Computed values

| Formula | Space group | Case | Theory | Remark | Electric dipole moment of one repeat length of step (positive for work function change ΔΦ < 0) [D] |
|---|---|---|---|---|---|
| W | Im-3m | step along [01-1] (that of faces tilted towards (111)) on the (211) surface, unreconstructed, one layer high, from the vicinal (433) surface with terraces 6.4 Å wide | LDA on rescaled PBEsol geometries | such dipoles came out smaller than the few measured ones | 0.170 |
| cubic cobalt (Co) | Fm-3m, cubic | A step (close-packed, with a square microfacet) on the (111) surface, vicinal model: unreconstructed (557), single-height steps, terrace width = 12.0 Å | r2SCAN+rVV10 on rescaled PBEsol geometries | such dipoles came out smaller than the few measured ones | 0.211 |